Computed values

When the reactant complex of the gas-phase reaction H2O + Si(O)(OSiH3)2 → Si(OH)2(OSiH3)2 (singlet; second reactant: a molecular model of a silanone, which is an Si=O; surface modeled: silica) is calculated with PW6B95-D3(BJ)//ωB97X-D3(BJ) (remark: not checked against measurements), the H − H(separated reactants) at 298 K is -84.3 kJ/mol.
When one HCl molecule in hydrogenated amorphous carbon (a-C:H) with 36% H (modelled as C96H54) (at one cell's bottleneck, centred 1.69 Å from the nearest atom of the undisturbed glass, closest contact H to H 2.07 Å, at the transition state) is calculated with r2SCAN+rVV10 (remark: the glass is a bond-switching model; for the intact gas, which may also react with the glass), the harmonic wavenumber ν̃ of the highest-frequency guest mode in a rigid glass matrix is 2620 1/cm, the 2nd largest harmonic wavenumber of the guest species with the host immobilized is 560 1/cm, the ω_harm of the guest (3rd highest mode, fixed host) is 450 1/cm, the rigid-host harmonic frequency ω of guest mode 4 (in descending order of frequency) is 320 1/cm and the rigid-host harmonic frequency ω of guest mode 5 (in descending order of frequency) is 150 1/cm.
We ran transition-state theory on r2SCAN+rVV10 with PBEsol's prefactor on a single Mo adatom on Ru(0001) with Ga in a quarter of its top layer (remark: not checked against measurements; the slab's magnetism may be an artefact; the added element's arrangement is assumed) and found that its jump rate per path along the easiest diffusion direction at 25 °C is 4.5e-08 s⁻¹, its jump rate per path along the easiest diffusion direction at 100 °C is 0.00044 s⁻¹, its jump rate per path along the easiest diffusion direction at 250 °C is 16 s⁻¹ and its jump rate per path along the easiest diffusion direction at 400 °C is 5200 s⁻¹.
When H interstitial in amorphous In-Zn-O (In:Zn = 1:1) (structure 1, 162 atoms per cell) is calculated with HISS (remark: a learned potential made the glass; the activation energy is too high, to judge by measurements), the long-range migration barrier from the lowest-energy site, charge state +1 is 1.30 eV.
We ran r2SCAN on an In atom (neighbours O at 2.02, 2.04, 2.10, 2.17 and 2.39 Å; nearest metal Zn at 2.95 Å; 4.6 Å from the defect) at interstitial H (charge 0; as H on metal; nearest metals In at 1.8 Å, Ga at 3.0 Å, Ga at 3.6 Å, Zn at 3.6 Å and Zn at 4.3 Å) in a-InGaZnO4 at a low density of 4.75 g/cm³ (remark: a learned potential made the glass; the structure isn't a minimum in HSE06; this form is never the stable one in HSE06) and found that its site-projected s spin magnetisation (PAW sphere) is -0.003 electrons, its p-electron spin moment of the atom within its PAW sphere is 0.001 electrons and its on-site d spin population (PAW sphere) is 0.003 electrons.
When gaseous WI3 (10 Pa in 100 Pa of N2) is calculated with unimolecular rate theory on ωB97M-V//PBE0-D3(BJ) (remark: this method missed its lab check on main-group rates), the upper bound on the total one-step unimolecular decomposition rate constant, as log10(k/s⁻¹), at 100 °C is -24.7, the upper bound on the total one-step unimolecular decomposition rate constant, as log10(k/s⁻¹), at 200 °C is -17.0, the upper bound on the total one-step unimolecular decomposition rate constant, as log10(k/s⁻¹), at 300 °C is -12.0, the upper bound on the total one-step unimolecular decomposition rate constant, as log10(k/s⁻¹), at 400 °C is -8.6 and the temperature at which the maximum estimate of the total one-step unimolecular dissociation rate reaches 0.01 s⁻¹ is 760 °C.
When Co(0001): SiH3OC(CH3)(CHC(CH3)(O))* -> SiH2OC(CH3)(CHC(CH3)(O))* + H* is calculated with RPBE//rev-vdW-DF2 (remark: a lower, chelated state may have been missed; the path may rise further; it probably has a faster way to split; only an estimate, as no saddle converged; further bonds break past the saddle; the reactant is unbound in this method, so this means little), the transition-state energy relative to the adsorbed reactant is 0.18 eV.
When the C-F pair (CSi–FO) in α-quartz silica (space group P3221, no. 154) (charge 0, spin 1/2, about C1 symmetry, nucleus: C with 3 O at 1.34 to 1.37 Å, part of the defect and with the most spin) is calculated with HSE06, the isotropic ¹³C hyperfine coupling constant is 462 MHz, the ¹³C anisotropic hyperfine parameter b (A∥ = a + 2b) is 70.7 MHz, the spin-up minus spin-down electron count in the atom's Voronoi cell is 0.669 electrons, the l = 0 projected spin population in the atom's PAW sphere is 0.071 electrons and the atomic p spin population ρp (PAW sphere) is 0.345 electrons.
When C2H4(a) → 2 CH2(a) over Mo(321) is calculated with r2SCAN+rVV10//rev-vdW-DF2 (remark: not checked against measurements), the reaction energy for separately adsorbed reactants and products is -0.01 eV.
When the abstraction SiH2Cl2(g) + O(g) → SiHCl2(g) + OH(g) is calculated with ωB97X-D3(BJ), the length of the newly formed O–H bond in the second product is 0.98 angstrom, the Mayer bond order (MBO) of the newly formed O–H bond in the second product is 0.99 and the net charge on O in the second product from Hirshfeld population analysis is -0.17 e.
We ran r2SCAN on HSE06 geometries on Hf on Si's site in beta-Si3N4 (space group P63/m) (charge -1, spin 1/2, about Cs symmetry, nucleus: Si with 4 N at 1.67 to 1.77 Å, 2.95 Å from the atom with the most spin) (remark: the isotropic part lacks core polarization) and found that its ²⁹Si isotropic hf coupling (Axx + Ayy + Azz)/3 is -17.9 MHz and its silicon-29 dipolar hyperfine coupling constant (A∥ − A_iso)/2 is -0.77 MHz.
We ran r2SCAN-D4//ωB97X-D3(BJ) on gaseous Cr(CO)2 (name: dicarbonylchromium) (remark: not checked against measurements; a ground state's spin is unsure) and found that its adiabatic electron affinity (EA_a) is 0.78 eV and its vertical photodetachment energy of the anion is 0.85 eV.
We ran PBEsol on interstitial fluorine impurity in an asymmetric Σ75 coincidence boundary of fcc copper, (3 -4 0)/(2 -11 10), 52.2° (site ranked 1 of 62 by stability with a machine-learned interatomic potential (1 = most stable), 1.04 solute atoms/nm²) (remark: not checked against measurements) and found that its solute energy relative to that at its most favourable site in bulk Cu (negative values indicate a segregation tendency) is -1.27 eV.
When Ru on W's site in amorphous W2C (mean over sites) is calculated with PBEsol on r2SCAN geometries (remark: not checked against measurements; a learned potential made the glass; sites were chosen for an easy hop of the host's atom), the binding energy of the solute–V_W pair at neighbouring sites (positive = bound) is -0.25 eV, the Em into a neighbouring V_W is 0.58 eV and the vacancy-hop activation energy relative to W self-diffusion (migration barrier difference minus binding energy) is 0.05 eV.
When the He + Xe system (two neutral atoms in free space) (collision: head-on, energy: CM frame, electronic state: lowest found) is calculated with scalar-relativistic CCSD(T) (remark: the same calculation in r2SCAN missed its lab check on noble gases' repulsion below 80 eV), the distance of closest approach r0 at E = 1000 eV is 0.2928 angstrom and the distance of closest approach r0 at E = 3000 eV is 0.1684 angstrom.
When an O atom (bonded to 1 In, 1 Ga and 1 Zn; 2.70 Å from the defect) at interstitial H (charge -1; as H on metal; nearest metals Zn at 1.7 Å, Zn at 1.7 Å, Zn at 2.4 Å, Zn at 3.1 Å and In at 3.1 Å) in amorphous In-Ga-Zn oxide (In:Ga:Zn = 1:3:2) is calculated with r2SCAN (remark: such values missed their lab check; a learned potential made the glass; usually not the lowest form at this charge), the C_Q(¹⁷O) is 4.27 MHz and the EFG asymmetry parameter η is 0.74.